Simulation summary

## Sr6AsN [C2/m]
HISS results
theoretical electronic band gap: 0.00 eV

## Rb₂K₂LiF₅ [C2/m, no. 12]
PBEsol results
cell volume per atom: 18.3 Å³/atom